Calculated properties

r2SCAN ΔSCF on HSE06 geometries run on orthorhombic Hf0.5Zr0.5O2(100)/amorphous Al2O3 stack, O atom (bonded to 1 Al at 1.75 Å, 1 Zr at 2.12 Å and 1 Hf at 2.13 Å; at the interface) in a stack (remark: atoms' shifts narrowly missed their lab check; one small model of the interface; the alloy is an ordered stand-in) finished: core-level O 1s binding-energy shift (relative to the mean line inside the orthorhombic Hf0.5Zr0.5O2) = -0.04 eV
PBEsol ΔSCF on HSE06 geometries run on HfO2 on InGaZn4O7 (both amorphous), O atom (bonded to 2 Ga at 1.87 to 1.94 Å and 2 Zn at 2.09 to 2.21 Å; 5.1 Å into the amorphous InGaZn4O7 from the interface) in a stack (remark: atoms' shifts narrowly missed their lab check; one small model of the interface) finished: core-level O 1s binding-energy shift (relative to the mean line inside the amorphous InGaZn4O7) = 1.05 eV, initial-state part of the O 1s shift (relative to the mean line inside the amorphous InGaZn4O7) = 0.88 eV, final-state (screening) part of the O 1s shift (relative to the mean line inside the amorphous InGaZn4O7) = 0.17 eV
r2SCAN ΔSCF run on amorphous InGaZnO4 of low density (5.24 g/cm³), O atom (neighbours Zn at 1.84 Å (which has 3 O), Ga at 1.86 Å (4 O), Zn at 1.90 Å (4 O); 3.05 Å from the defect) at an O vacancy (charge +2; the missing O was bonded to 2 Ga and 1 Zn; nearest metals Zn at 2.8 Å, Ga at 3.0 Å, Ga at 3.1 Å, Ga at 3.1 Å and Zn at 3.1 Å) (remark: not checked against measurements; a learned potential made the glass; includes a lasting rearrangement of the glass; without the cell's charged background, about 0.2 eV higher per unit of positive charge) finished: core-level O 1s binding-energy shift (relative to its element's mean in the defect-free film) = 0.71 eV
LAK ΔSCF on r2SCAN geometries run on amorphous In-Ga-Zn oxide (In:Ga:Zn = 1:3:2), O atom (neighbours Ga at 1.89 Å (which has 4 O), Ga at 2.08 Å (5 O), Zn at 2.09 Å (4 O), Zn at 2.12 Å (5 O)), defect-free, quenched sample 3 (remark: not checked against measurements; a learned potential made the glass) finished: core-level O 1s binding-energy shift (relative to its element's mean in the defect-free film) = 0.16 eV
LAK ΔSCF on r2SCAN geometries run on indium zinc oxide (amorphous, 1 In per 3 Zn), O atom (neighbours Zn at 1.98 Å (which has 4 O), Zn at 2.04 Å (4 O), Zn at 2.15 Å (5 O), In at 2.29 Å (5 O), Zn at 2.29 Å (5 O)), defect-free, melt-quenched sample 2 (remark: not checked against measurements; a learned potential made the glass) finished: core-level O 1s binding-energy shift (relative to its element's mean in the defect-free film) = -0.23 eV
PBEsol ΔSCF on r2SCAN+rVV10 geometries run on clean TiN(100) surface, O atom (bonded to C, and to Ti of the surface; accepting an H bond from O) of intact adsorbed hexafluoroacetylacetone (enol), coverage = 0.86/nm2 (remark: not checked against measurements; at best metastable, as a reacted form is lower) finished: core-level O 1s binding-energy shift (relative to O bonded to C in gaseous Hhfac, after adding the adsorbate-free surface's work function) = -4.49 eV
HSE06 ΔSCF on r2SCAN+rVV10 geometries run on α-cristobalite SiO2(101) with 4.9 single silanols per nm², O atom (in C10H12HfLaO3; bonded to Hf and La; accepting an H bond from O) of the adsorbed product of the step Hf-O-H* + LaCp3 → Hf-O-La(C5H5)2* + CpH (earlier: HfCl4 binds at O-H and loses Cl as HCl, then H2O replaces the grafted group's Cl with OH, releasing HCl (three times)), coverage 0.61 per nm² (remark: not checked against measurements; the product may have lower forms) finished: core-level O 1s binding-energy shift (relative to O bonded to 2 H in gaseous H2O) = -4.45 eV
r2SCAN ΔSCF run on monoclinic hafnium oxide, atom: O with 4 Hf at 2.14 to 2.25 Å (remark: such values missed their lab check) finished: core-level O 1s binding-energy shift (relative to the mean over O's sites in the perfect crystal) = 0.24 eV
r2SCAN ΔSCF on HSE06 geometries run on HfO2/SiO2 on Si(001), O atom (bonded to 2 Si at 1.62 Å with an angle of 147°; 3.3 Å from the defect's centre; 2.5 Å into the amorphous SiO2 from the Si/SiO2 interface at the channel's upper face) at a Si dangling bond (backed by two Si and one O) with added OH (charge 0; 0.2 Å into the amorphous SiO2 from the Si/SiO2 interface at the channel's upper face) in a stack (remark: atoms' shifts narrowly missed their lab check; one small model of the interface) finished: core-level O 1s binding-energy shift (relative to the mean line inside the amorphous SiO2 on the channel's upper face without the defect) = 0.14 eV
RPBE ΔSCF on r2SCAN+rVV10 geometries run on bare W(110), O atom (bonded to H and C, and to W of the surface) of intact adsorbed iPrOH, coverage 0.88 per nm² (remark: not checked against measurements) finished: core-level O 1s binding-energy shift (relative to O bonded to H and C in gaseous iPrOH, after adding the adsorbate-free surface's work function) = -0.30 eV
HSE06 ΔSCF on r2SCAN geometries run on indium zinc oxide (amorphous, 1 In per 1 Zn), O atom (neighbours Zn at 2.05 Å (which has 4 O), In at 2.11 Å (4 O), Zn at 2.14 Å (5 O), Zn at 2.14 Å (5 O); 2.36 Å from the defect) at an O vacancy holding one H (charge -1; as H on metal; the missing O was bonded to 3 In and 1 Zn; nearest metals In at 1.7 Å, In at 2.3 Å, In at 2.5 Å, In at 2.5 Å and Zn at 3.5 Å) (remark: not checked against measurements; a learned potential made the glass; it may ionize in a larger cell; metals trap two of the electrons, and in HSE06 such forms are almost never as stable as charge +1; without the cell's charged background, about 0.2 eV higher per unit of positive charge) finished: core-level O 1s binding-energy shift (relative to its element's mean in the defect-free film) = -1.53 eV
r2SCAN ΔSCF on HSE06 geometries run on amorphous HfO2 on amorphous In2O3, O atom (bonded to 1 H at 0.98 Å and 3 In at 2.11 to 2.34 Å; bonded to the added H; 2.3 Å into the amorphous In2O3 from the interface) at an O vacancy with added NH (charge +4; 1.3 Å into the amorphous In2O3 from the interface) in a stack (remark: atoms' shifts narrowly missed their lab check; one small model of the interface; includes a wider rearrangement of the stack; atoms move off their sites; the passivant doesn't stay bonded at the defect) finished: core-level O 1s binding-energy shift (relative to the mean line inside the amorphous In2O3 without the defect) = 2.22 eV
r2SCAN ΔSCF on r2SCAN+rVV10 geometries run on bare NiSi(010), in the setting Pnma, whose b is the shortest axis, O atom (in C3NiO3; bonded to C; one of 3 alike) of reacted Ni(CO)4 (split into C3NiO3 (on Ni and Si) and CO (on Ni)), coverage 0.89 per nm² (remark: not checked against measurements; the thin slab distorts; the surface is metastable, as it has a lower form; other products may be lower) finished: core-level O 1s binding-energy shift (relative to O bonded to C in gaseous Ni(CO)4, after adding the adsorbate-free surface's work function) = -2.74 eV, initial-state part of the O 1s shift (relative to O bonded to C in gaseous Ni(CO)4, after adding the adsorbate-free surface's work function) = -0.10 eV, final-state (screening) part of the O 1s shift (relative to O bonded to C in gaseous Ni(CO)4, after adding the adsorbate-free surface's work function) = -2.64 eV
LAK ΔSCF on r2SCAN geometries run on amorphous In-Ga-Zn oxide (In:Ga:Zn = 5:1:3), O atom (of those within 4 Å) whose 1s level changes most at an O vacancy (charge 0) (remark: not checked against measurements; a learned potential made the glass; some sites may ionize in a larger cell; some sites aren't minima in HSE06) finished: core-level O 1s binding-energy shift (relative to its element's mean in the defect-free film, mean over 15 sites) = -0.06 eV, core-level O 1s binding-energy shift (relative to its element's mean in the defect-free film, lowest of 15 sites) = -1.03 eV, core-level O 1s binding-energy shift (relative to its element's mean in the defect-free film, highest of 15 sites) = 0.55 eV, scatter (1σ) of the core-level O 1s binding-energy shift (over 15 sites) = 0.38 eV
HSE06 ΔSCF on r2SCAN+rVV10 geometries run on H-terminated Si(100)-(2×1) (one H per dimer atom), O atom (in C3CoNO4; bonded to C; one of 3 alike) of reacted Co(CO)3(NO) (inserted into a surface Si-Si bond), coverage = 0.85/nm2 (remark: not checked against measurements; other products may be lower; less sure, as electrons probably drifted into a level that the hole pulls down) finished: core-level O 1s binding-energy shift (relative to O bonded to C in gaseous Co(CO)3(NO)) = -1.80 eV
HSE06 ΔSCF run on HfO2 on SiO2 (both amorphous), O atom (bonded to 3 Hf at 2.02 to 2.40 Å; 3.8 Å from the defect's centre; 4.3 Å into the amorphous HfO2 from the interface) at a regular Hf atom (as a self-trapping site) (charge -1; spin moment 1 μB; 2.0 Å into the amorphous HfO2 from the interface) in a stack (remark: atoms' shifts narrowly missed their lab check; one small model of the interface; the mean of any spin-split line; includes a wider rearrangement of the stack) finished: core-level O 1s binding-energy shift (relative to the mean line inside the amorphous HfO2 without the defect) = -0.74 eV
LAK ΔSCF on r2SCAN geometries run on amorphous In-Ga-Zn oxide (In:Ga:Zn = 2:1:2), O atom (neighbours Zn at 1.96 Å (which has 4 O), In at 2.08 Å (5 O), In at 2.09 Å (6 O); 3.01 Å from the defect) at an O vacancy (charge 0; the missing O was bonded to 1 In and 2 Ga; nearest metals Ga at 1.6 Å, Ga at 1.6 Å, In at 2.7 Å, Ga at 3.2 Å and Zn at 3.3 Å) (remark: not checked against measurements; a learned potential made the glass) finished: core-level O 1s binding-energy shift (relative to its element's mean in the defect-free film) = -0.47 eV
PBEsol ΔSCF on HSE06 geometries run on (0001) GaN capped with Al2O3, O atom (bonded to 3 Al at 1.72 to 2.00 Å; 1.9 Å from the defect's centre; 2.9 Å into the amorphous Al2O3 from the interface at the N face (000-1) of GaN) at interstitial H (charge +1; 3.5 Å into the amorphous Al2O3 from the interface at the N face (000-1) of GaN) in a stack (remark: atoms' shifts narrowly missed their lab check; one small model of the interface; the glass has partly ordered; includes a wider rearrangement of the stack) finished: core-level O 1s binding-energy shift (relative to the mean line inside the amorphous Al2O3 without the defect) = 0.64 eV, initial-state part of the O 1s shift (relative to the mean line inside the amorphous Al2O3 without the defect) = 0.69 eV, final-state (screening) part of the O 1s shift (relative to the mean line inside the amorphous Al2O3 without the defect) = -0.05 eV
r2SCAN ΔSCF on HSE06 geometries run on orthorhombic Hf0.5Zr0.5O2(100)/amorphous SiO2 stack, O atom (bonded to 1 Zr at 1.94 Å and 1 Hf at 1.94 Å with an angle of 117°; 0.4 Å into the orthorhombic Hf0.5Zr0.5O2 from the interface) in a stack (remark: atoms' shifts narrowly missed their lab check; one small model of the interface; the alloy is an ordered stand-in) finished: core-level O 1s binding-energy shift (relative to the mean line inside the orthorhombic Hf0.5Zr0.5O2) = -0.70 eV
HSE06 ΔSCF on r2SCAN geometries run on HZO (HfZrO4) in Pc, Al substituting for Hf, polar orthorhombic phase, Hf and Zr in alternate (001) planes, charge -1, atom: O with 1 Al at 2.04 Å, 2 Zr at 2.10 to 2.26 Å and 1 Hf at 2.33 Å, 2.0 Å from the defect (remark: such values missed their lab check) finished: core-level O 1s binding-energy shift (relative to the same site in the perfect crystal) = -0.53 eV, core-level O 1s binding-energy shift (relative to the mean over O's sites in the perfect crystal) = -0.28 eV
HSE06 ΔSCF run on ZrO2 on SiO2 (both amorphous), O atom (bonded to 1 Si at 1.62 Å and 2 Zr at 2.18 to 2.23 Å; 0.6 Å into the amorphous SiO2 from the interface) in a stack (remark: atoms' shifts narrowly missed their lab check; one small model of the interface; includes this model's interface dipole) finished: core-level O 1s binding-energy shift (relative to the mean line inside the amorphous ZrO2) = 0.89 eV
HSE06 ΔSCF run on (001)Si/Si2N2O structure, added O atom (bonded to 1 H at 0.97 Å and 1 Si at 1.59 Å with an angle of 122°; 3.9 Å into the amorphous Si2N2O from the interface) at a Si dangling bond (backed by two N and one O) with added OH (charge 0; 3.9 Å into the amorphous Si2N2O from the interface) in a stack (remark: atoms' shifts narrowly missed their lab check; one small model of the interface) finished: core-level O 1s binding-energy shift (relative to the mean line inside the amorphous Si2N2O without the defect) = 0.22 eV
LAK ΔSCF on r2SCAN geometries run on indium gallium oxide (amorphous, 1 In per 1 Ga), O atom (neighbours Ga at 1.79 Å (which has 4 O), Ga at 1.89 Å (3 O), Ga at 2.00 Å (5 O); 2.77 Å from the defect) at an O vacancy holding one H (charge +1; as H on metal; the missing O was bonded to 2 In and 2 Ga; nearest metals In at 2.2 Å, Ga at 2.4 Å, Ga at 2.4 Å, In at 2.8 Å and Ga at 3.4 Å) (remark: not checked against measurements; a learned potential made the glass; without the cell's charged background, about 0.2 eV higher per unit of positive charge) finished: core-level O 1s binding-energy shift (relative to its element's mean in the defect-free film) = 0.50 eV
r2SCAN ΔSCF run on amorphous phase of In-Ga-Zn-O with 2:1:1 cation stoichiometry, O atom (neighbours In at 2.02 Å (which has 5 O), In at 2.14 Å (6 O), In at 2.14 Å (6 O)), defect-free, melt-quenched sample 2 (remark: not checked against measurements; a learned potential made the glass) finished: core-level O 1s binding-energy shift (relative to its element's mean in the defect-free film) = -0.52 eV
r2SCAN ΔSCF run on amorphous Al2O3 sandwiched between TaN(001) electrodes with 4.8 additional O atoms/nm², O atom (bonded to 4 Al at 1.82 to 1.96 Å; 4.3 Å into the amorphous Al2O3 from the electrode's outer plane) in a stack (remark: atoms' shifts narrowly missed their lab check; one small model of the interface; the stack has a lower, rebuilt form; the shift's zero is unsure by a few tenths of an eV) finished: core-level O 1s binding-energy shift (relative to the mean line 3 to 5.5 Å from the metal in the amorphous Al2O3) = -0.09 eV
LAK ΔSCF on r2SCAN geometries run on gallium zinc oxide (amorphous, 5 Ga per 1 Zn), O atom (neighbours Ga at 1.82 Å (which has 5 O), Ga at 1.83 Å (5 O), Zn at 1.97 Å (4 O); 2.44 Å from the defect) at an O vacancy holding two H (charge 0; as two H on metals; the missing O was bonded to 2 Ga and 2 Zn; nearest metals Zn at 1.8 Å, Ga at 2.0 Å, Ga at 2.1 Å, Zn at 2.3 Å and Ga at 3.3 Å) (remark: not checked against measurements; a learned potential made the glass) finished: core-level O 1s binding-energy shift (relative to its element's mean in the defect-free film) = -0.49 eV
HSE06 ΔSCF on r2SCAN geometries run on amorphous phase of In-Ga-Zn-O with 3:1:1 cation stoichiometry, O atom (of a hydroxyl; neighbours Zn at 2.14 Å (which has 4 O), In at 2.16 Å (6 O), In at 2.22 Å (6 O); H at 1.005 Å; 1.0 Å from the defect) at interstitial H (charge -1; as a hydroxyl; nearest metals Zn at 2.5 Å, Ga at 2.5 Å, Zn at 2.5 Å, In at 2.6 Å and In at 2.8 Å) (remark: a learned potential made the glass; it may ionize in a larger cell; metals trap two of the electrons, and in HSE06 such forms are almost never as stable as charge +1; includes a lasting rearrangement of the glass; without the cell's charged background, about 0.2 eV higher per unit of positive charge) finished: core-level O 1s binding-energy shift (relative to its element's mean in the defect-free film) = 0.71 eV
PBEsol ΔSCF on r2SCAN geometries run on Mo(110)–amorphous Al2O3–Mo(110) junction with O added at an areal density of 6.2 nm⁻², O atom (bonded to 1 Al at 1.88 Å and 3 Mo at 2.06 to 2.17 Å; 1.2 Å outside the electrode's outer plane) in a stack (remark: atoms' shifts narrowly missed their lab check; one small model of the interface; the stack has a lower, rebuilt form; the shift's zero is unsure by a few tenths of an eV) finished: core-level O 1s binding-energy shift (relative to the mean line 3 to 5.5 Å from the metal in the amorphous Al2O3) = -0.80 eV, initial-state part of the O 1s shift (relative to the mean line 3 to 5.5 Å from the metal in the amorphous Al2O3) = 0.72 eV, final-state (screening) part of the O 1s shift (relative to the mean line 3 to 5.5 Å from the metal in the amorphous Al2O3) = -1.52 eV
HSE06 ΔSCF on r2SCAN geometries run on hexagonal lanthanum oxide in P-3m1, complex of a H interstitial defect and interstitial O, charge -1, on the O site with 6 La at 2.73 Å, atom: O with 1 H at 1.19 Å, 3 La at 2.28 to 2.36 Å and 2 O at 2.33 to 2.55 Å, part of the defect (remark: such values missed their lab check) finished: core-level O 1s binding-energy shift (relative to the mean over O's sites in the perfect crystal) = 0.10 eV
PBEsol ΔSCF on r2SCAN+rVV10 geometries run on bare C54-phase TiSi2(001), O atom (bonded to H and C, and to Ti of the surface) of intact adsorbed EtOH, coverage = 0.64/nm2 (remark: not checked against measurements; the thin slab distorts; the surface is metastable, as it has a lower form) finished: core-level O 1s binding-energy shift (relative to O bonded to H and C in gaseous EtOH, after adding the adsorbate-free surface's work function) = -0.89 eV
r2SCAN ΔSCF run on amorphous phase of In-Ga-Zn-O with 3:2:1 cation stoichiometry, O atom (neighbours Zn at 1.95 Å (which has 5 O), In at 2.02 Å (5 O), In at 2.34 Å (6 O); 1.89 Å from the defect) at an O vacancy (charge +2; the missing O was bonded to 3 In and 1 Ga; nearest metals In at 2.1 Å, In at 2.5 Å, In at 2.5 Å, Ga at 2.8 Å and Ga at 3.7 Å) (remark: not checked against measurements; a learned potential made the glass; without the cell's charged background, about 0.2 eV higher per unit of positive charge) finished: core-level O 1s binding-energy shift (relative to its element's mean in the defect-free film) = -0.66 eV
r2SCAN ΔSCF on HSE06 geometries run on HfO2 on InGaZnO4 (both amorphous), O atom (bonded to 1 H at 0.97 Å, 1 Ga at 2.04 Å and 1 Hf at 2.27 Å; bonded to the added H; 0.4 Å into the amorphous InGaZnO4 from the interface) at interstitial H (charge +1; 0.5 Å into the amorphous HfO2 from the interface) in a stack (remark: atoms' shifts narrowly missed their lab check; one small model of the interface) finished: core-level O 1s binding-energy shift (relative to the same atom without the defect) = 2.47 eV